Calculated properties

- Ba9TeSe2 (C2/m, #12): AM05 DOS near EF (about ±0.4 eV) 1.304 states/eV per atom